formula & symmetry & case & functional & result \\
\hline
NbO4V & I41md, No. 109 & under uniaxial strain of -3% in the [001] direction & DFT (PBEsol) & DOS near EF (about ±0.4 eV) 0.400 states/eV per atom; spin polarization near EF 57.53 %; maximum spin magnetic moment on a single atom 1.217 Bohr magnetons; total energy per atom referenced to zero strain 8.918 meV per atom; σ_uniaxial (tensile > 0) -8.603 GPa \\
Se4VZr & Pc, No. 7 & +1.6% (001) biaxial strain, out-of-plane dimension fixed & DFT (PBEsol) & DOS near EF (about ±0.4 eV) 0.378 states/eV per atom; spin polarization near EF 72.94 %; maximum spin magnetic moment on a single atom 1.282 Bohr magnetons; total energy per atom referenced to zero strain 5.351 meV per atom; average in-plane stress (tensile positive) 2.508 GPa \\
Ta4WVC6 & P3m1 & on the lattice of Ta4WZrC6 & DFT (PBE) & DOS near EF (about ±0.4 eV) 0.414 states/eV per atom \\
N6Nb5 & P63/mcm, No. 193 & (11-20)-plane biaxial strain: +3% & DFT (PBE) & DOS near EF (about ±0.4 eV) 0.297 states/eV per atom \\
S3W & P6/mmm, No. 191 & under 8 GPa & DFT (PBEsol) & DOS near EF (about ±0.4 eV) 0.534 states/eV per atom \\
Nb5P6 & P63/mcm & +0.75% biaxial strain in the (0001) plane & DFT (PBEsol) & DOS near EF (about ±0.4 eV) 0.454 states/eV per atom; total energy per atom referenced to zero strain 1.244 meV per atom; average in-plane stress (tensile positive) 1.761 GPa \\
RuSiTi & Pnma, No. 62 & - & DFT (PBEsol) & DOS near EF (about ±0.4 eV) 0.615 states/eV per atom \\
Co3NiSi8 & R-3m & +2% biaxial strain in the (10-10) plane, other dimensions held & DFT (PBE) & DOS near EF (about ±0.4 eV) 0.302 states/eV per atom; total energy per atom referenced to zero strain 12.02 meV per atom; average in-plane stress (tensile positive) 7.167 GPa \\